Computed values

According to SOGGA, sodium tetrathiotantalate (P4̄3m, No. 215) (remark: without LO-TO splitting) has a highest zone-center phonon of 430 cm⁻¹.
At the DFT (r2SCAN) level, Ta₄MoC₄ (I4/m, No. 87) (remark: without LO-TO splitting) shows a highest zone-center phonon of 731 cm⁻¹.
According to DFT-PBEsol, InGa₄BP₆ (P3m1, No. 156) (remark: without LO-TO splitting) has a highest zone-center phonon of 717 cm⁻¹.
According to DFT (r2SCAN), Li2SiO3 (Cc) (remark: without LO-TO splitting) has a highest zone-center phonon of 1029 cm⁻¹.
According to DFT (r2SCAN), ordered Cd₀.₈Mg₀.₂Te (Imm2, No. 44) (remark: without LO-TO splitting) has a highest zone-center phonon of 250 cm⁻¹.
At the SevenNet-l3i5 (machine-learned potential) level, Au2Ga2Te3Se (C2) (-1.2% biaxial strain in the (001) plane) (remark: without LO-TO splitting) shows a highest zone-center phonon of 189 cm⁻¹.
At the DFT-PBEsol level, MgPd₂Sn (Fm3̄m, No. 225) (remark: without LO-TO splitting) shows a highest zone-center phonon of 248 cm⁻¹.
At the DFT-PBEsol level, LaPtIn₃ (I4mm, No. 107) (remark: without LO-TO splitting) shows a highest zone-center phonon of 193 cm⁻¹.
At the DFT-PBEsol level, ZrRh₂Cu (Fm3̄m, No. 225) (remark: without LO-TO splitting) shows a highest zone-center phonon of 185 cm⁻¹.
At the DFT-PBEsol level, MgIn₂GeO₆ (R3̄, No. 148) (remark: without LO-TO splitting) shows a highest zone-center phonon of 671 cm⁻¹.
According to DFT-PBEsol, Nb₃Co₂Cu (P3̄m1, No. 164) (uniaxial [112̄0] strain of -1%) (remark: without LO-TO splitting) has a highest zone-center phonon of 258 cm⁻¹.
According to DFT-PBEsol, BaIn₂ (Imma, No. 74) ((001) biaxial strain, ε_∥ = +1.5%, ε_⊥ = 0) (remark: without LO-TO splitting) has a highest zone-center phonon of 136 cm⁻¹.